Calculated properties

BiZn<sub>2</sub>Sb<sub>3</sub> [P4<sub>1</sub>] (temperature: 300) was studied in DFT (r2SCAN), where its lattice thermal conductivity along the most conductive direction at 300 K (BTE, r2SCAN) equals 4.74 W/m-K, its isotope-pure κ<sub>ph</sub> at T = 300 K, averaged over directions (BTE, r2SCAN) equals 4.41 W/m-K, its r2SCAN BTE 4ph share of heat-carrying phonon scattering at T = 300 K equals 9.2 %, its phonon mean free path at which the normalized cumulative κ<sub>L</sub> reaches 0.5 (BTE with r2SCAN, T = 300 K) equals 193.5 nm, its lattice thermal conductivity κ<sub>a</sub> at 300 K from r2SCAN BTE calculations equals 4.74 W/m-K and its r2SCAN lattice thermal conductivity κ<sub>L</sub> in the b direction at 300 K from the phonon Boltzmann equation equals 4.74 W/m-K. InSbS<sub>3</sub> [Pnma] (wavelength: 355, thickness: 2000, diameter: 80, bias: 5, gap: HSE06, bands: semilocal) was studied in a photodiode's simulation (drift-diffusion, with HSE06's gap and AMSET on r2SCAN's bands), where its photodiode f<sub>3dB</sub> equals 1.86 GHz, its photodiode quantum efficiency (QE) at 355 nm equals 100 %, its bandwidth-efficiency product equals 1.86 GHz and its J<sub>sat</sub> equals 258.4 A/cm².